| Formula | Symmetry | Case | Functional | Result |
|---|---|---|---|---|
| In3Al2P5 | C2/m | - | DFT (LDA) | D(E) averaged from about 0.2 eV below to about 0.2 eV above E_F 0.466 states/eV per atom |
| AgSc2Zn | Cmcm | - | hybrid DFT (HSE06) | D(E) averaged from about 0.2 eV below to about 0.2 eV above E_F 0.459 states/eV per atom |
| BiC2LiZr4 | P-6m2 | - | DFT (r2SCAN) | D(E) averaged from about 0.2 eV below to about 0.2 eV above E_F 0.543 states/eV per atom |
| AgTa | P4/mmm | - | hybrid DFT (HSE06) | D(E) averaged from about 0.2 eV below to about 0.2 eV above E_F 0.571 states/eV per atom; average band velocity magnitude at E_F 7.596 10⁵ m/s |
| N5Ta2V3 | P-6m2 | - | DFT (LDA) | D(E) averaged from about 0.2 eV below to about 0.2 eV above E_F 0.127 states/eV per atom |
| YScNb3C4 | Cm | +2.4% biaxial strain in the (001) plane | GAM | D(E) averaged from about 0.2 eV below to about 0.2 eV above E_F 0.365 states/eV per atom |
| BaO6Sc2Sn | P4/mmm | - | DFT (r2SCAN) | D(E) averaged from about 0.2 eV below to about 0.2 eV above E_F 0.602 states/eV per atom |
| V2MoS4Se2 | P-6m2 | - | PBEsol+SOC | D(E) averaged from about 0.2 eV below to about 0.2 eV above E_F 0.450 states/eV per atom; maximum site-projected spin moment 0.736 μB; highest atom-resolved orbital moment m_L in absolute value 0.002 μB |
| AuNiZr2 | Pmc2_1 | - | optB88-vdW | D(E) averaged from about 0.2 eV below to about 0.2 eV above E_F 0.981 states/eV per atom |
| Co4MoNb | F-43m | - | DFT (r2SCAN) | D(E) averaged from about 0.2 eV below to about 0.2 eV above E_F 1.731 states/eV per atom |
| Ta5NbSi4 | P4/m | - | DFT (r2SCAN) | D(E) averaged from about 0.2 eV below to about 0.2 eV above E_F 0.553 states/eV per atom |
| Rh3Li2 | R-3m | on the lattice of Rh3Ni2 | DFT (PBEsol) | D(E) averaged from about 0.2 eV below to about 0.2 eV above E_F 0.765 states/eV per atom |